With r2SCAN+rVV10 on rev-vdW-DF2 geometries, we obtain for an ordered monolayer of the amine C10H6F17N (R-NH2 → RNH2*, R = 1H,1H,2H,2H-perfluorodecyl) on bare Au(111) surface (molecular coverage 2.75 nm⁻², 1 per periodic cell) (remark: not checked against measurements; without the herringbone reconstruction) a SAM formation energy per molecule vs the unfunctionalized surface and gas-phase precursor (negative if exothermic) of -1.66 eV and a substrate work function before coating of 5.28 eV.
With PBE0-D3(BJ)//ωB97X-D3(BJ), we obtain for the gas-phase reaction Mo(cyclo[CH2CHCHCHCHCHCH])(CO)2 + Si(CH3)(OSiH3)3 → Mo(cyclo[CH2CHCHCHCHCHCH])(Si(OSiH3)3)(CH3)(CO)2 (second reactant: a molecular model of a methyl; surface modeled: a low-k organosilicate) (remark: not checked against measurements) an activation enthalpy at 298 K relative to the separated reactants on the singlet surface of 8.0 kJ/mol.